| crystal | space group | system | functional | result | measured |
|---|---|---|---|---|---|
| rhombohedral Sc$_{5}$GeTe$_{4}$ | #166 | - | r²SCAN+rVV10 | ΔE$_{f}$ -1.3 eV/atom | - |
| orthorhombic Ca$_{5}$Al$_{2}$Sb$_{6}$ | #55 | - | r²SCAN | total magnetic moment per atom 0.0 μB per atom | - |
| Rh2Cu3 | R-3m | - | r²SCAN | bulk modulus 202 GPa | - |
| scheelite-type CaZnF$_{4}$ | - | - | r²SCAN | E$_{surf}$ of the energetically most favourable (001) termination 0.603 J m⁻² | - |
| monoclinic CuGe$_{2}$Sb$_{3}$ | #9 | - | r²SCAN | modulus of elasticity in shear 30 GPa; E-modulus 76 GPa | - |
| cubic CaCu$_{3}$Mn$_{2}$Ru$_{2}$O$_{12}$ | #201 | (100) face, slab: large | r²SCAN | *H$_{2}$O adsorption energy ΔE from r2SCAN -0.93 eV; *NH$_{3}$ adsorption energy ΔE from r2SCAN -1.54 eV; ΔE$_{ad}$(H$_{2}$O) − ΔE$_{ad}$(NH$_{3}$) from DFT with r²SCAN 0.615 eV | - |
| orthorhombic Ca$_{3}$GeBr$_{2}$ | #71 | - | HSE | ΔE$_{f}$ -1.4 eV/atom | - |
| hexagonal Hf$_{5}$Ge$_{3}$ | #193 | - | r²SCAN | surface energy of the most stable facet and termination 1.47 J m⁻²; electron work function for the energetically most favorable surface orientation and termination 4.14 eV | - |
| trigonal Te | - | - | r²SCAN+rVV10 | modulus of elasticity in shear 16 GPa; E-modulus 39 GPa | shear modulus = 16 GPa (trigonal), Young's modulus = 43 GPa (trigonal) |
| hexagonal Sb$_{2}$Te | - | - | r²SCAN+rVV10 | volume per atom 32 Å^3/atom | - |
| monoclinic Zn$_{3}$TeS$_{2}$ | #9 | Cl$_{S}$ | the study of a defect (r²SCAN, against HSE06's band edges) | mid-gap defect formation energy in the most favourable chemical-potential limit 0.38 eV | - |
| cubic V$_{9}$Fe$_{3}$Ga$_{4}$ | #215 | - | r²SCAN | ρ 7.14 g/cm³; energy relative to the most stable decomposition products 60 meV atom⁻¹; E$_{coh}$ 4.40 eV/atom; N(E$_{F}$) 0.12 per eV per atom | - |
| Ba2PtO3 | Immm | - | r²SCAN | volume per atom 18 Å^3/atom | - |
| monoclinic RuPS | #14 | - | HSE | calculated band gap 2.1 eV | - |
| orthorhombic Lu$_{3}$CoC$_{4}$ | #71 | (110) face | r²SCAN | surface energy 1.7 J m⁻² | - |
| HfGe2O6 | P42/mnm | - | HSE06 with spin-orbit coupling where it matters, at 300 K | electron density-of-states effective mass (HSE06) 0.37 m_0 | - |
| CsNbB2O6 | Pmn21 | - | HSE06+D3 | total magnetic moment per atom 0.0 μB per atom | - |
| NiAs2O6 | P-31m | neutral O vacancy, O-rich | r²SCAN | E$_{form}$ 3.9 eV | - |
| triclinic MgSc$_{10}$Hf$_{4}$O$_{24}$ | #2 | spin-unpolarized | r²SCAN | ΔE$_{f}$ -3.8 eV/atom | - |
| cubic Fe$_{9}$Co$_{7}$ | #221 | (110) face | RPBE | E$_{ad}$ of O using RPBE -0.58 eV; E$_{ad}$ of C using RPBE 1.54 eV; RPBE adsorption energy difference E$_{ads}$(C) − E$_{ads}$(O) 2.13 eV | - |
| triclinic TiTaSbO$_{6}$ | #2 | - | r²SCAN | calculated band gap 2.8 eV | - |
| monoclinic SrMg$_{3}$Ga | #11 | (010) face | r²SCAN | *CO adsorption energy ΔE from r2SCAN -1.34 eV | - |
| tetragonal ordered FeGa$_{0.2}$Al$_{0.8}$ | #123 | (111) face | r²SCAN | E$_{vac}$ − E$_{F}$ 4.5 eV | - |
| quadruple perovskite LaCu$_{3}$Cr$_{4}$O$_{12}$ | - | - | r²SCAN+U | bulk modulus 222 GPa | - |